First-principles data

Sn4Nd2Sr3 [No. 14] / r2SCAN / EPC constant λ at a p-type doping level of 0.05 holes/atom (r2SCAN) 0.74 / logarithmic average frequency of the Eliashberg function α²F(ω) from r2SCAN with 0.05 doped holes per atom 6.4 meV / superconducting critical temperature Tc at a hole doping of 0.05 per atom (anisotropic theory, r2SCAN) 3.0 K / SC transition temperature (r2SCAN, hole-doped, 0.05 h⁺/atom) 2.7 K
alpha-GaGeTe / r2SCAN / EPC constant λ at a p-type doping level of 0.05 holes/atom (r2SCAN) 0.278 / logarithmic average frequency of the Eliashberg function α²F(ω) from r2SCAN with 0.05 doped holes per atom 12.2 meV / superconducting critical temperature Tc at a hole doping of 0.05 per atom (anisotropic theory, r2SCAN) 0.0 K / SC transition temperature (r2SCAN, hole-doped, 0.05 h⁺/atom) 0.0 K
Ca3Ac2Si4 [P21/c] / r2SCAN / EPC constant λ at a p-type doping level of 0.05 holes/atom (r2SCAN) 0.36 / logarithmic average frequency of the Eliashberg function α²F(ω) from r2SCAN with 0.05 doped holes per atom 16.0 meV / superconducting critical temperature Tc at a hole doping of 0.05 per atom (anisotropic theory, r2SCAN) 0.4 K / SC transition temperature (r2SCAN, hole-doped, 0.05 h⁺/atom) 0.3 K
wurtz-kesterite SnZnLi2S4 / r2SCAN / EPC constant λ at a p-type doping level of 0.05 holes/atom (r2SCAN) 0.303 / logarithmic average frequency of the Eliashberg function α²F(ω) from r2SCAN with 0.05 doped holes per atom 11.2 meV / superconducting critical temperature Tc at a hole doping of 0.05 per atom (anisotropic theory, r2SCAN) 0.0 K / SC transition temperature (r2SCAN, hole-doped, 0.05 h⁺/atom) 0.0 K
Cu2SnSe2S [Cmc21] / r2SCAN / EPC constant λ at a p-type doping level of 0.05 holes/atom (r2SCAN) 0.143 / logarithmic average frequency of the Eliashberg function α²F(ω) from r2SCAN with 0.05 doped holes per atom 11.9 meV / superconducting critical temperature Tc at a hole doping of 0.05 per atom (anisotropic theory, r2SCAN) 0.0 K / SC transition temperature (r2SCAN, hole-doped, 0.05 h⁺/atom) 0.0 K
CdHg4Se5 [No. 119] / r2SCAN / EPC constant λ at a p-type doping level of 0.05 holes/atom (r2SCAN) 0.136 / logarithmic average frequency of the Eliashberg function α²F(ω) from r2SCAN with 0.05 doped holes per atom 5.5 meV / superconducting critical temperature Tc at a hole doping of 0.05 per atom (anisotropic theory, r2SCAN) 0.0 K / SC transition temperature (r2SCAN, hole-doped, 0.05 h⁺/atom) 0.0 K
In4As3P [P-43m] / r2SCAN / EPC constant λ at a p-type doping level of 0.05 holes/atom (r2SCAN) 0.187 / logarithmic average frequency of the Eliashberg function α²F(ω) from r2SCAN with 0.05 doped holes per atom 12.3 meV / superconducting critical temperature Tc at a hole doping of 0.05 per atom (anisotropic theory, r2SCAN) 0.0 K / SC transition temperature (r2SCAN, hole-doped, 0.05 h⁺/atom) 0.0 K
BaYCuS3 [Cmcm] / r2SCAN / EPC constant λ at a p-type doping level of 0.05 holes/atom (r2SCAN) 0.129 / logarithmic average frequency of the Eliashberg function α²F(ω) from r2SCAN with 0.05 doped holes per atom 15.2 meV / superconducting critical temperature Tc at a hole doping of 0.05 per atom (anisotropic theory, r2SCAN) 0.0 K / SC transition temperature (r2SCAN, hole-doped, 0.05 h⁺/atom) 0.0 K
SnTe [Pnma] / r2SCAN / EPC constant λ at a p-type doping level of 0.05 holes/atom (r2SCAN) 0.54 / logarithmic average frequency of the Eliashberg function α²F(ω) from r2SCAN with 0.05 doped holes per atom 6.6 meV / superconducting critical temperature Tc at a hole doping of 0.05 per atom (anisotropic theory, r2SCAN) 1.1 K / SC transition temperature (r2SCAN, hole-doped, 0.05 h⁺/atom) 1.1 K [lab value: SnTe (Fm-3m): superconducting temperature 0.21 K (2e+21 carriers per cm³)]
HgCu2GeSeS3 [No. 8] / r2SCAN / EPC constant λ at a p-type doping level of 0.05 holes/atom (r2SCAN) 0.154 / logarithmic average frequency of the Eliashberg function α²F(ω) from r2SCAN with 0.05 doped holes per atom 12.0 meV / superconducting critical temperature Tc at a hole doping of 0.05 per atom (anisotropic theory, r2SCAN) 0.0 K / SC transition temperature (r2SCAN, hole-doped, 0.05 h⁺/atom) 0.0 K
HgAg2GeSe3S [No. 8] / r2SCAN / EPC constant λ at a p-type doping level of 0.05 holes/atom (r2SCAN) 0.521 / logarithmic average frequency of the Eliashberg function α²F(ω) from r2SCAN with 0.05 doped holes per atom 5.2 meV / superconducting critical temperature Tc at a hole doping of 0.05 per atom (anisotropic theory, r2SCAN) 0.8 K / SC transition temperature (r2SCAN, hole-doped, 0.05 h⁺/atom) 0.7 K
BeHg3Te4 [No. 215] / r2SCAN / EPC constant λ at a p-type doping level of 0.05 holes/atom (r2SCAN) 0.284 / logarithmic average frequency of the Eliashberg function α²F(ω) from r2SCAN with 0.05 doped holes per atom 6.7 meV / superconducting critical temperature Tc at a hole doping of 0.05 per atom (anisotropic theory, r2SCAN) 0.0 K / SC transition temperature (r2SCAN, hole-doped, 0.05 h⁺/atom) 0.0 K
Al2Mg2S5 [No. 164] / r2SCAN / EPC constant λ at a p-type doping level of 0.05 holes/atom (r2SCAN) 0.304 / logarithmic average frequency of the Eliashberg function α²F(ω) from r2SCAN with 0.05 doped holes per atom 17.6 meV / superconducting critical temperature Tc at a hole doping of 0.05 per atom (anisotropic theory, r2SCAN) 0.1 K / SC transition temperature (r2SCAN, hole-doped, 0.05 h⁺/atom) 0.0 K
Cu2SnSeS2 [Cmc21] / r2SCAN / EPC constant λ at a p-type doping level of 0.05 holes/atom (r2SCAN) 0.176 / logarithmic average frequency of the Eliashberg function α²F(ω) from r2SCAN with 0.05 doped holes per atom 12.4 meV / superconducting critical temperature Tc at a hole doping of 0.05 per atom (anisotropic theory, r2SCAN) 0.0 K / SC transition temperature (r2SCAN, hole-doped, 0.05 h⁺/atom) 0.0 K